Simulation summary

Calculations on NO adsorbed on Ru(0001), with a full layer of H in fcc hollows (coverage 0.99 per nm², intact) with r2SCAN+rVV10 (remark: a bond of the surface opens) yield an E$_{def}$,surf of 1.27 eV, a deformation energy of the adsorbate of 0.15 eV, an interaction energy (E$_{int}$) of the distorted fragments, adsorbate and surface of -2.76 eV, a nonlocal vdW term of the adsorption energy of -0.18 eV, an adsorption-induced change in zero-point energy of 0.07 eV and a highest adsorbate harmonic frequency of 1522 cm⁻¹.
Calculations on BH$_2$OC(CH$_3$)(CHC(CH$_3$)(O))(a) → BHOC(CH$_3$)(CHC(CH$_3$)(O))(a) + H(a) on copper(111) with r2SCAN+rVV10//rev-vdW-DF2 (remark: the same calculation in rev-vdW-DF2 missed its lab check) yield an intrinsic activation energy of the surface step, from the adsorbed reactant of 0.58 eV and an E$_a$,app (from the gas-phase reactant) of -0.04 eV.
With r2SCAN on r2SCAN+rVV10 geometries, we obtain for a free-standing (10-10) film of 6 cation layers cut from wurtzite (P63mc) AlN (2×1 cell, with 2 NH3 taken up on each face per 31 Å² cell) (remark: not checked against measurements; sensitive to the arrangement of H) an abs(E$_{vac}$(top face) − E$_{vac}$(bottom face)) of 0.00 eV.
With PBE0-D3(BJ)//ωB97X-D3(BJ), we obtain for the gas-phase dissociative ionization e⁻ + SiF2(NHtBu) → SiF2⁺ + NHtBu + 2 e⁻ (remark: not checked against measurements) a thermodynamic threshold energy at 0 K of 13.04 eV.
Calculations on polar orthorhombic (Pca21) ZrO2 with Al on 6.25% of the cation sites and compensating vacancies on 1.56% of the O sites (clamped to the polar phase's (001) plane at 0% biaxial strain, in its own lowest orientation, one quasi-random Zr30Al2O63 cell) with r2SCAN+rVV10 yield an effective coordination of Al atoms of 5.0, an average first-shell bond length of Al of 1.894 angstrom, an effective coordination of Zr atoms of 6.5, an average first-shell bond length of Zr of 2.137 angstrom, an effective coordination of O atoms of 3.2 and an average first-shell bond length of O of 2.118 angstrom.
With CCSD(T)//ωB97X-D3(BJ), we obtain for gas-phase Br⁺ formation via e⁻ + TiBr → Ti + Br⁺ + 2e⁻ (remark: not checked against measurements; includes a large, rough spin-orbit shift; a ground state's spin is unsure) a thermodynamic threshold energy at 0 K of 15.24 eV.
With PBE0-D3(BJ)/SMD//B3LYP-D4, we obtain for the aqueous reaction of water with the SiGe model cluster GeH$_2$(OH)-SiH$_3$ that breaks the Ge–Si bond (neat H₂O, direct path not via an adduct, 3 added explicit H₂O) (remark: this method missed its lab check; ωB97M-V's barriers for Ge and SiGe are far above those from measured etch rates) a Gibbs free energy of activation ΔG‡ at 25 °C for the greatest climb from the reactants or any previously reached minimum of 162.2 kJ/mol and a log10 of the reaction rate per bond in 1/s from the Eyring equation for pure water at 25 °C of -15.6.
With RPBE + transition-state theory with r2SCAN vibrations, we obtain for IrSi in Pnma (stoichiometric crystal) (remark: the same calculation in r2SCAN missed its lab check on diffusion in compounds; the perfect crystal would probably distort at 0 K; a lower path may exist; the crystal distorts easily, so it may depend on the cell; may not be converged with the cell's size) a -d ln D/d(1/k$_{BT}$) at 300 °C, D being the net-transport (not tracer) diffusivity of Ir along a of 3.80 eV, a log₁₀(D$_a$ / cm² s⁻¹) for net Ir transport at 100 °C (non-tracer) of -53.9, a log₁₀(D$_a$ / cm² s⁻¹) for net Ir transport at 300 °C (non-tracer) of -36.0 and a log₁₀(D$_a$ / cm² s⁻¹) for net Ir transport at 400 °C (non-tracer) of -31.1.
With RPBE//r2SCAN+rVV10, we obtain for the reaction Ni* + 2 Hhfac(g) → Ni vacancy holding 2 H + Ni(hfac)2(g) at a top Ni atom (originally bonded to 5 O) on adsorbate-free NiO(100) (surface area of 1.38 nm² per cell) (remark: r2SCAN+rVV10 missed its lab check on which materials etch; a structure isn't fully relaxed; another spin state is close in energy) an overall reaction energy, normalized per atom removed of -0.55 eV.
With r2SCAN+rVV10 + transition-state theory with a kT/h prefactor, we obtain for intact Hf–O bond near the amorphous HfO$_2$/amorphous InGaZn$_4$O$_7$ interface (1.7 Å into the amorphous HfO2 from interface 2, total charge 0, reaction: among the atoms of Hf-O + HF, a step that breaks In-F, Zn-F, Hf-O, Hf-O and O-H and forms Zn-O, O-H, Hf-F and Hf-F) (remark: one path at one site in one model; a more direct path may be much lower; may include a change elsewhere in the stack; not checked against measurements) a log10(k$_{forward}$ [s⁻¹]), ZPE included, at 125 °C of -11.4, a log10(k$_{forward}$ [s⁻¹]), ZPE included, at 400 °C of -1.2, a log10 of the ZPE-corrected reverse rate constant in s⁻¹ at 125 °C of 1.0 and a log10 of the ZPE-corrected reverse rate constant in s⁻¹ at 400 °C of 6.1.
With r2SCAN meta-GGA, we obtain for interstitial O at the Σ3 (111)[1-10] symmetric tilt grain boundary in bcc W (one O atom per 0.17 nm² of boundary, pulled along its normal at 0 K with the lateral lattice held, 30-site bicrystal 4.5 Å across at its narrowest with boundaries 14 Å apart, strain counted from the clean bicrystal's length, tension positive) a normal stress σ at a strain of 0% of -4.4 GPa, a normal stress σ at a strain of 3% of 9.2 GPa, a normal stress σ at a strain of 6% of 18.5 GPa, a normal stress σ at a strain of 7.5% of 19.7 GPa and a normal stress σ at a strain of 9% of 14.3 GPa.
With r2SCAN meta-GGA, we obtain for F interstitial migration in iridium dioxide in P4$_2$/mnm (F at the maximum of the energy profile for [001] diffusion, with 4 Ir and 5 O as neighbors) an energy ħω of the lower of the two F modes transverse to the diffusion path (frozen lattice) of 40 meV and a ħω of F (stiffer of two modes perpendicular to the path, fixed host) of 58 meV.